Within optB88-vdW, AlGa4N3P2 (100) in C2 (15.4-Å-thick slab) is found to have an ionization energy of 5.54 eV. Within DFT-PBEsol, the point defect V_Se (q = 0) in a sheet of HgSe (supercell of 32 atoms) (remark: doubtful) is found to have an ionization energy of 5.23 eV. The (100) surface of In3Ga2P5 in C2 (9.0 Å film) was studied in DFT-r2SCAN, where its ionization energy equals 4.73 eV. Within r2SCAN+rVV10, the (100) surface of Ag2GaBO4 in I-4 (4.8 Å film) is found to have an ionization energy of 4.91 eV. A sheet of SrGe2I6 was studied in DFT-r2SCAN, where its ionization energy equals 6.22 eV. BeSb2Si (110) in I-42d (10.2-Å-thick slab) was studied in TASK, where its ionization energy equals 4.84 eV. The (100) surface of AgCd2AlO4 in I-42m (5.1 Å film) was studied in DFT-PBEsol, where its ionization energy equals 6.38 eV. Within DFT-r2SCAN, LuO4P (001) in I4_1/a (8.2-Å-thick slab) is found to have an ionization energy of 7.61 eV. Within DFT (LDA), a two-dimensional (2D) nanosheet of CrPS3Te in C2/m (2 ML) is found to have an ionization energy of 5.72 eV. Within DFT-HSE06, Cd4S4TeZn (100) in I-4m2 (8.3-Å-thick slab) is found to have an ionization energy of 5.60 eV. The (100) surface of NiTa2O6 in P42/mnm (7.1 Å film) was studied in DFT-r2SCAN, where its ionization energy equals 7.48 eV. CuS2Sb (110) in C2/c (9.8-Å-thick slab) was studied in DFT-r2SCAN, where its ionization energy equals 4.87 eV. As measured, CuS2Sb (phase not stated) has an ionisation energy of 4.98 eV (surface cleaned in vacuo, thermally treated, XPS). F6Mg2Sr (11-20) in P-31m (5.2-Å-thick slab) was studied in DFT-PBEsol, where its ionization energy equals 8.40 eV. Within DFT-r2SCAN, the point defect P_Se (site 3 of 4) in a sheet of PtSe4V (x_P = 6.25%) (remark: doubtful) is found to have an ionization energy of 5.41 eV. Within DFT-PBEsol, BiCuMnSe3 (010) in P2_1/m (7.9-Å-thick slab) (remark: not the ground state) is found to have an ionization energy of 4.78 eV. A sheet of LaTlI in P-3m1 (1 layer) was studied in DFT (LDA), where its ionization energy equals 4.31 eV. Within DFT-PBEsol, Cd2STe4Zn3 (11-20) in R3m (8.6-Å-thick slab) is found to have an ionization energy of 5.38 eV. Within PBEsol+D3(BJ), a two-dimensional (2D) nanosheet of Ge2S5Se5Sn3 in Cm (2 ML) (remark: doubtful) is found to have an ionization energy of 5.56 eV. A sheet of CrGaSe3 in Cmc21 (2 layers) was studied in rVV10, where its ionization energy equals 5.65 eV. AsGa3In2Sb4 (010) in Imm2 (4.4-Å-thick slab) was studied in DFT-r2SCAN, where its ionization energy equals 4.89 eV. Within HISS, BiBr6CsLi2 (11-20) in R-3 (3.5-Å-thick slab) is found to have an ionization energy of 7.48 eV. Within DFT-r2SCAN, ordered Ga0.5Al0.5N (100) in Pna2_1 (8.2-Å-thick slab) is found to have an ionization energy of 5.83 eV. The point defect I_Br in a sheet of C3NH5Br (x_I = 25%) was studied in DFT-HSE06 (remark: doubtful), where its ionization energy equals 7.16 eV. Within DFT-r2SCAN, the (010) surface of TlGaO2 in Ima2 (8.0 Å film) is found to have an ionization energy of 4.78 eV. Within DFT (LDA), CdSSe2Zn2 (100) in I-4m2 (6.0-Å-thick slab) is found to have an ionization energy of 5.71 eV. The point defect I_Se in a sheet of Se2V (x_I = 12.5%) was studied in optB86b-vdW+U (remark: doubtful), where its ionization energy equals 5.30 eV. BaITe (010) in Immm (13.0-Å-thick slab) was studied in DFT-HSE06, where its ionization energy equals 5.30 eV. Within DFT (LDA), the (001) surface of MgHgO2 in C2/c (8.0 Å film) is found to have an ionization energy of 6.07 eV. Within DFT-HSE06, Cd3Mg2STe4 (010) in Cm (6.7-Å-thick slab) is found to have an ionization energy of 6.00 eV. Within DFT-r2SCAN, CdInSSb (11-20) in R3m (6.6-Å-thick slab) is found to have an ionization energy of 5.33 eV. A sheet of InSbSTe2 in Pm (2 layers) was studied in DFT (LDA) (remark: doubtful), where its ionization energy equals 5.51 eV. Within DFT-PBEsol, barite-type BF4K (010) (8.2-Å-thick slab) is found to have an ionization energy of 8.74 eV.